Computed values

crystal	space group	functional	remark	result
Mg4Fe3GaO4(BO3)4	Pm	r2SCAN+U	-	largest local moment 3.98 Bohr magnetons; Js 0.00 T; energy of the lowest non-ferromagnetic order relative to the ferromagnetic state -17 meV per magnetic atom
NiSc7Br12	R-3	r2SCAN	the magnetic order is undecided	largest local moment 0.52 Bohr magnetons; Js 0.02 T; energy of the lowest non-ferromagnetic order relative to the ferromagnetic state 0.0 meV per magnetic atom
β-Gd2B4O9	-	r2SCAN	the magnetic order is undecided	largest local moment 6.88 Bohr magnetons; Js 0.00 T; energy of the lowest non-ferromagnetic order relative to the ferromagnetic state -1 meV per magnetic atom
Ti3Ge	I-4	r2SCAN	the magnetic order is undecided	largest local moment 0.41 Bohr magnetons; Js 0.00 T; absolute spin polarisation at the Fermi level 0.00 %; energy of the lowest non-ferromagnetic order relative to the ferromagnetic state -3 meV per magnetic atom
PbMn2O6	P-31m	HSE06	the magnetic order is undecided	largest local moment 2.54 Bohr magnetons; Js 0.00 T
hexagonal close-packed Y	-	r2SCAN	-	largest local moment 0.41 Bohr magnetons; Js 0.24 T; absolute spin polarisation at the Fermi level 7 %; energy of the lowest non-ferromagnetic order relative to the ferromagnetic state 6 meV per magnetic atom
CrSi	P213	r2SCAN	the magnetic order is undecided	largest local moment 2.04 Bohr magnetons; Js 0.28 T; absolute spin polarisation at the Fermi level 6 %; energy of the lowest non-ferromagnetic order relative to the ferromagnetic state -21 meV per magnetic atom
LaSm2Co	Pnma	r2SCAN	4f moments left out	largest local moment 0.07 Bohr magnetons; Js 0.03 T; absolute spin polarisation at the Fermi level 32 %
Sr2YCu3O7	Pmmm	r2SCAN	-	largest local moment 0.38 Bohr magnetons; Js 0.00 T; absolute spin polarisation at the Fermi level 0.00 %; energy of the lowest non-ferromagnetic order relative to the ferromagnetic state -19 meV per magnetic atom
LaCrTeO6	P-31c	r2SCAN	-	largest local moment 2.40 Bohr magnetons; Js 0.00 T; energy of the lowest non-ferromagnetic order relative to the ferromagnetic state -7 meV per magnetic atom
V4O7F5	P1	r2SCAN+U	-	largest local moment 0.63 Bohr magnetons; Js 0.00 T; energy of the lowest non-ferromagnetic order relative to the ferromagnetic state -18 meV per magnetic atom
Sc5SiTe4	I4/m	r2SCAN	the magnetic order is undecided	largest local moment 0.11 Bohr magnetons; Js 0.03 T; absolute spin polarisation at the Fermi level 7 %; energy of the lowest non-ferromagnetic order relative to the ferromagnetic state 4 meV per magnetic atom